indium and tantalum co-doped Hf0.5Zr0.5O2, antipolar orthorhombic phase (Pbca), at 3.12% and 3.12% of cation sites, respectively, zero stress, one Hf15Zr15InTaO64 special quasirandom structure (SQS)
functional: r²SCAN+rVV10
remark: not checked against measurements
shortest edge length of the pseudo-cubic unit cell: 5.010 Å
intermediate pseudocubic lattice constant: 5.065 Å
largest of the three pseudocubic cell lengths: 5.236 Å

HfO2:In (6.25 cat%) in the monoclinic P21/c phase with compensating V_O on 1.56% of sites, epitaxial constraint: polar phase (001), biaxial strain 0%, orientation of lowest energy for this phase, 1 SQS, Hf30In2O63
functional: DFT (PBEsol)
remark: not checked against measurements
shortest edge length of the pseudo-cubic unit cell: 5.028 Å
intermediate pseudocubic lattice constant: 5.231 Å
largest of the three pseudocubic cell lengths: 5.273 Å

HfO2:Sr (3.12 cat%) in the monoclinic P21/c phase with compensating V_O on 1.56% of sites, epitaxial constraint: polar phase (001), biaxial strain -1%, orientation of lowest energy for this phase, 1 SQS, Hf31SrO63
functional: r2SCAN meta-GGA
remark: not checked against measurements
shortest edge length of the pseudo-cubic unit cell: 4.985 Å
intermediate pseudocubic lattice constant: 5.207 Å
largest of the three pseudocubic cell lengths: 5.331 Å

m-phase HfO2 (P21/c), Sn dopant at 6.25% of cation sites, non-charge-compensated O vacancies at 3.12% of O sites, zero stress, one Hf30Sn2O62 special quasirandom structure (SQS)
functional: DFT-LDA
remark: not checked against measurements
shortest edge length of the pseudo-cubic unit cell: 5.026 Å
intermediate pseudocubic lattice constant: 5.137 Å
largest of the three pseudocubic cell lengths: 5.222 Å

monoclinic (P21/c) ZrO2 with La on 6.25% of the cation sites and Nb on 6.25% of the cation sites, clamped to the polar phase's (001) plane at 0% biaxial strain, in its own lowest orientation, one quasi-random Zr28La2Nb2O64 cell
functional: r²SCAN+rVV10
remark: not checked against measurements
shortest edge length of the pseudo-cubic unit cell: 5.097 Å
intermediate pseudocubic lattice constant: 5.287 Å
largest of the three pseudocubic cell lengths: 5.293 Å

antipolar orthorhombic (Pbca) HfO2 with uncompensated vacancies on 1.56% of the O sites, clamped to the polar phase's (001) plane at -2% biaxial strain, in its own lowest orientation, Hf32O63 cell
functional: r²SCAN+rVV10
remark: not checked against measurements
shortest edge length of the pseudo-cubic unit cell: 4.916 Å
intermediate pseudocubic lattice constant: 5.125 Å
largest of the three pseudocubic cell lengths: 5.222 Å

antipolar orthorhombic (Pbca) ZrO2 with Mg on 3.12% of the cation sites and compensating vacancies on 1.56% of the O sites, clamped to the polar phase's (001) plane at +2% biaxial strain, in its own lowest orientation, one quasi-random Zr31MgO63 cell
functional: r2SCAN meta-GGA
remark: not checked against measurements
shortest edge length of the pseudo-cubic unit cell: 4.969 Å
intermediate pseudocubic lattice constant: 5.171 Å
largest of the three pseudocubic cell lengths: 5.383 Å

Ca-substituted polar orthorhombic ZrO2 with Ca on 3.12% of cation sites and 1.56% of the O sites vacant to compensate it, epitaxial constraint: polar phase (001), biaxial strain +2%, orientation of lowest energy for this phase, 1 SQS, Zr31CaO63
functional: r²SCAN+rVV10
remark: not checked against measurements
shortest edge length of the pseudo-cubic unit cell: 5.007 Å
intermediate pseudocubic lattice constant: 5.166 Å
largest of the three pseudocubic cell lengths: 5.378 Å

monoclinic (P21/c) Hf0.5Zr0.5O2 with Sb on 6.25% of the cation sites and compensating vacancies on 1.56% of the O sites, stress-free, one quasi-random Hf15Zr15Sb2O63 cell
functional: DFT (PBEsol)
remark: not checked against measurements
shortest edge length of the pseudo-cubic unit cell: 5.123 Å
intermediate pseudocubic lattice constant: 5.218 Å
largest of the three pseudocubic cell lengths: 5.295 Å

charge-compensated Dy-doped tetragonal ZrO2 (P42/nmc) with Dy on 18.8% of cation sites and vacancies on 4.69% of O sites, zero stress, one Zr26Dy6O61 special quasirandom structure (SQS)
functional: r2SCAN meta-GGA
remark: not checked against measurements; the tetragonal cell has distorted in this method; nearer to cubic than to tetragonal
shortest edge length of the pseudo-cubic unit cell: 5.162 Å
intermediate pseudocubic lattice constant: 5.166 Å
largest of the three pseudocubic cell lengths: 5.169 Å

P21/c HfO2 with 6.25% of the cations replaced by La and 6.25% by Ta, epitaxial constraint: polar phase (001), biaxial strain 0%, orientation of lowest energy for this phase, 1 SQS, Hf28La2Ta2O64
functional: r2SCAN meta-GGA
remark: not checked against measurements
shortest edge length of the pseudo-cubic unit cell: 5.070 Å
intermediate pseudocubic lattice constant: 5.274 Å
largest of the three pseudocubic cell lengths: 5.304 Å

Sn-substituted Hf0.5Zr0.5O2 with the tetragonal P42/nmc structure and an Sn cation fraction of 6.25%, epitaxial constraint: polar phase (001), biaxial strain 0%, orientation of lowest energy for this phase, 1 SQS, Hf15Zr15Sn2O64
functional: r2SCAN meta-GGA
remark: not checked against measurements
shortest edge length of the pseudo-cubic unit cell: 5.047 Å
intermediate pseudocubic lattice constant: 5.090 Å
largest of the three pseudocubic cell lengths: 5.275 Å